DFT results

monazite-type CaSeO4 [P21/c, No. 14] / DFT (r2SCAN) / net magnetization: 0.0 Bohr magnetons per atom
orthorhombic BaPtAs2 [Cmcm, No. 63] / r2SCAN+rVV10 / net magnetization: 0.0 Bohr magnetons per atom
tetragonal Ta4W3C4 [I4/mmm, No. 139] / DFT-PBE / net magnetization: 0.0 Bohr magnetons per atom
tetragonal CsCrF3 [P4/mmm, No. 123] / r2SCAN+U / net magnetization: 0.0 Bohr magnetons per atom
orthorhombic MgFeScS4 [Imma, No. 74] / DFT (r2SCAN) / net magnetization: 0.0 Bohr magnetons per atom
rhombohedral Cs7Tl2Bi3Sb6 [R3m, No. 160] / r2SCAN+rVV10 / net magnetization: 0.0 Bohr magnetons per atom
orthorhombic PaCI [Pmmn, No. 59] / r2SCAN+rVV10 / net magnetization: 0.0 Bohr magnetons per atom
cubic Na3LaO3 [Pm-3m, No. 221] / DFT (r2SCAN) / net magnetization: 0.0 Bohr magnetons per atom
rhombohedral Mg3Zr2N4 [R-3m, No. 166] / DFT (r2SCAN) / net magnetization: 0.0 Bohr magnetons per atom
hexagonal Li3Al [P63/mmc, No. 194] / DFT-PBE / net magnetization: 0.0 Bohr magnetons per atom
tetragonal LiAlTe2 [P41212, No. 92] / DFT (r2SCAN) / net magnetization: 0.0 Bohr magnetons per atom
CoFeTi2O6 [R3] / DFT-PBE / net magnetization: 0.0 Bohr magnetons per atom
monoclinic NaRuAs [P21/c, No. 14] / DFT (r2SCAN) / net magnetization: 0.0 Bohr magnetons per atom
cubic Rb2TaIBr6 [Fd-3m, No. 227] / DFT (r2SCAN) / net magnetization: 0.0 Bohr magnetons per atom
rock salt BaTe [Fm-3m, No. 225] / DFT (r2SCAN) / net magnetization: 0.0 Bohr magnetons per atom
monoclinic Bi2AlS4I [C2/m, No. 12] / optB86b-vdW / net magnetization: 0.0 Bohr magnetons per atom